DFT results

## CNC(CH2)NC* dissociation into CH2CNC* and CN* on Rh(111)
harmonic transition-state theory on RPBE//rev-vdW-DF2 results
log10 kf(200 °C) in s⁻¹: -4.9
log10 kf(300 °C) in s⁻¹: -1.8
log10 kf(400 °C) in s⁻¹: 0.3
log10 of the site-normalized backward rate constant in s⁻¹ at unit coverages, 300 °C: 6.0

## zinc blende GaN with Gd on 33.3% of the cation sites, stress-free, one quasi-random Ga32Gd16N48 cell
r²SCAN+rVV10 results
average volume per cation: 26.89 Å³

## substitutional B at the Ta site 3.3 Å below the Si-terminated TaSi2(10-12) surface, relaxed B position: off-site
rev-vdW-DF2 results
remark: this method missed its lab check on pure metals; metastable, as the impurity lies lower away from the site; reference state: metastable, as the impurity lies lower away from the site
segregation energy relative to the equivalent site 4.2 Å below the surface (negative if this site is favored): -0.94 eV

## silicon-rich amorphous SiN:H network in which H makes up 13% of the atoms (Si52N56H16 cell), reaction Si-N + H2 → Si-H + H-N of one molecule with one Si-N bond, lowest-lying among such bonds considered
r²SCAN on r²SCAN+rVV10 geometries results
remark: barely checked against measurements; the glass is a bond-switching model; probably about 0.2 eV too low, to judge by coupled cluster on molecules
energy of the activated complex relative to the free gas and the bare glass: 1.30 eV

## beta-Si3N4, pair made of a H interstitial and C replacing Si, overall spin moment 1 μB when the defect charge is 0, 0 μB when it is -1, metastable arrangement when it is -1
HISS results
remark: one charge is never the lowest (negative U); it has rearranged away from the named sites; such values missed their lab check
Franck–Condon relaxation energy in charge state 0 after a vertical transition from charge state -1: 1.63 eV
S (q = 0, from the q = -1 geometry): 24
ħΩ (charge 0, 0/-1 configuration coordinate): 63 meV
Franck–Condon relaxation energy in charge state -1 after a vertical transition from charge state 0: 1.16 eV
S (q = -1, from the q = 0 geometry): 14
ħΩ (charge -1, 0/-1 configuration coordinate): 75 meV

## low-density non-crystalline InGaZnO4 (mass density 5.53 g/cm³), O atom (bonded to 1 In, 1 Ga and 1 Zn; 3.38 Å from the defect) at an O vacancy (charge 0; the missing O was bonded to 1 In, 1 Ga and 1 Zn; nearest metals Zn at 1.4 Å, Ga at 1.7 Å, In at 1.9 Å, Zn at 2.8 Å and Zn at 3.4 Å)
r2SCAN meta-GGA results
remark: not checked against measurements; a learned potential made the glass; with the core hole its sign may differ
O 1s binding energy shift in the initial-state approximation, relative to the O mean in the pristine film: -0.13 eV
initial-state ΔBE(O 1s) vs. the same atom without the defect: 0.06 eV

## Ru(0001) with a quarter monolayer of atomic oxygen adsorbed at hcp hollows in a (2×2) arrangement, surface Ru atom (bonded to O, H and 9 Ru; 1.2 Å below the adsorbate-free surface's top heavy atom; one of 3 alike) beside intact adsorbed SiH(NMe2)3, adsorbed at an areal density of 0.99/nm²
PBEsol ΔSCF on r²SCAN+rVV10 geometries results
remark: its lab check passed, but had no case like this; at best metastable, as a reacted form is lower
BE(Ru 3d5/2) relative to the Fermi edge with single-line experimental calibration: 279.95 eV
Ru 3d5/2 core-level shift with respect to the substrate line: -0.04 eV

## an isolated pair of neutral C and Ti atoms, lowest electronic state found, head-on collision, by centre-of-mass energy
scalar-relativistic CCSD(T) results
remark: not checked against measurements
turning-point distance for a collision energy of 1 eV: 1.243 Å
turning-point distance for a collision energy of 3 eV: 1.189 Å
turning-point distance for a collision energy of 10 eV: 1.072 Å
turning-point distance for a collision energy of 30 eV: 0.914 Å
turning-point distance for a collision energy of 100 eV: 0.712 Å
turning-point distance for a collision energy of 300 eV: 0.524 Å